{"compound": "CdHg6SeTe6", "space_group": "Imm2", "method": "HSE06", "cell volume per atom [Å³ per atom]": 34.4}
{"compound": "W2Mo7Pt3", "space_group": "Pm", "system": "Zr substituting for W (site 2 of 2), 1 in 4", "method": "SevenNet-l3i5 (machine-learned potential)", "substitution energy E_sub [eV]": -1.05}
{"compound": "Sr₈PtBi₅", "space_group": "I4̄", "system": "neutral Ptᵢ, 28-atom cell, from the pure elements", "method": "HSE06", "remark": "doubtful: it includes the strain energy of another functional's geometry", "E_f [eV]": -0.95}
{"compound": "Mg₃ZnO₄", "space_group": "R3m", "system": "N_O (site 1 of 8), 12.5% N", "method": "HSE06", "computed largest eigenvalue gap in the neighborhood of the Fermi level [eV]": 3.104, "computed E_LUMO − E_HOMO [eV]": 0.000}